Compound	Theory	Remark	dTS(C-N), breaking bond [Å]	Rigid-slab imaginary frequency at the first-order saddle point, given as a positive number [cm-1]	net atomic Bader charges summed over the adsorbate in the transition state [e]	ZPE correction to the forward barrier [eV]
the reaction CH2NH* → CH2* + NH* on Si-terminated HfSi(210) (axes b < c < a)	rev-vdW-DF2	-	2.07	555	-1.39	-0.14
surface reaction CCHN_ads → CHC_ads + N_ads on CoSi2(110), Co/Si termination	rev-vdW-DF2	-	2.14	282	-3.43	-0.07
surface reaction CH3NC(CH2)N* → CH2CN* + CH3N* on η2 CuAl(001) (Al/Cu termination, b < c < a setting)	rev-vdW-DF2	the barrier may be too low, as DFT didn't follow the whole path	2.38	156	-2.10	-0.11